Calculated properties

* Ga₂O₃ (amorphous), O atom (neighbours Ga at 1.81 Å (which has 3 O), Ga at 1.89 Å (4 O), Ga at 1.97 Å (6 O); 2.83 Å from the defect) at an O vacancy (charge 0; the missing O was bonded to 3 Ga; nearest metals Ga at 1.3 Å, Ga at 1.8 Å, Ga at 1.9 Å, Ga at 3.2 Å and Ga at 3.4 Å): LAK ΔSCF on r²SCAN geometries (remark: not checked against measurements; a learned potential made the glass; includes a lasting rearrangement of the glass) O 1s XPS binding energy shift vs. the mean over O atoms in the defect-free film -0.45 eV
* RuAl thermal ALD (RuF₅/purge/Al(N(CH₃)₂)3/purge/H₂/purge) on the Al-terminated (100) surface of RuAl, doses: 10 Pa for 2 s then 100 Pa for 10 s then 100 Pa for 10 s, with 5 s purges: a mean-field microkinetic model on RPBE//rev-vdW-DF2 (worse than guessing on published processes) (remark: this model missed its lab check; saturation is unsure, as dense layers rebuild the surface; no growth of RuAl, with solid AlF3 favoured; that may be false, as this functional puts deposition too far uphill; the co-reactant alone keeps depositing its own metal; not yet steady) net Al atom uptake per ALD cycle at 300 °C -0.061 atoms/nm², net Ru atom uptake per ALD cycle at 300 °C 0.00 atoms/nm²
* amorphous InGaZnO_x (In/Ga/Zn molar ratio 10/1/1), In atom (bonded to 6 O; to 5 O without the defect; 4.00 Å from the defect) at an O vacancy holding one H (charge -1; as H on metal; the missing O was bonded to 3 In; nearest metals In at 2.1 Å, In at 2.2 Å, In at 2.3 Å, In at 2.6 Å and In at 3.6 Å): DFT-r2SCAN (remark: not checked against measurements; a learned potential made the glass; it may ionize in a larger cell; metals trap two of the electrons, and in HSE06 such forms are almost never as stable as charge +1; without the cell's charged background, about 0.2 eV higher per unit of positive charge; with the core hole its sign may differ) initial-state In 1s core-level shift (CLS) from the mean In binding energy in the defect-free film -0.03 eV, initial-state indium 1s core-electron binding energy minus that of the same atom without the defect 0.13 eV
* an O vacancy with added NH near the interface of amorphous SiO2 on amorphous InGaZnO4 (model 2), 2.3 Å into the amorphous InGaZnO4 from interface 1: DFT-r2SCAN (remark: one site in one model; the passivant doesn't stay bonded at the defect; includes a wider rearrangement of the stack; not checked against measurements) binding energy (positive if bound) relative to a free NH radical, charge +1 before and after 4.22 eV
* one Cd atom on a perfect InSe monolayer without a substrate, where the atom settles on the sheet: r²SCAN+rVV10 (remark: this method missed its lab check) atom-to-midplane distance of the sheet 5.27 Å
* CH₂CHCH₂ adsorbed on Pt(111), A = 1.29 nm²: rev-vdW-DF2 (remark: a forced packing, past saturation) mean reaction energy per adsorbate for forming the adlayer from CH₄(g) and H₂(g), at 7.0 nm⁻² 3.07 eV
* gaseous PO2, name: phosphorus dioxide: binary-encounter-Bethe (BEB) theory on Hartree-Fock orbitals with an ωB97M-V threshold (remark: not checked against measurements) electron collisional ionisation rate coefficient in a Maxwellian plasma with kT_e = 2 eV 3e-17 m³/s, electron collisional ionisation rate coefficient in a Maxwellian plasma with kT_e = 3 eV 3.8e-16 m³/s, electron collisional ionisation rate coefficient in a Maxwellian plasma with kT_e = 5 eV 3.6e-15 m³/s, electron collisional ionisation rate coefficient in a Maxwellian plasma with kT_e = 10 eV 2.5e-14 m³/s
* perovskite SrZrO3 with 4 Ca for Sr in 8 formula units, one quasi-random cell, stress-free, space group Pm, pseudocubic axes a ≤ b ≤ c: r²SCAN+rVV10 (remark: not checked against measurements) unit cell parameter a 4.047 Å, b 4.052 Å, length of lattice vector c 4.059 Å, formula unit volume Vfu 66.55 Å^3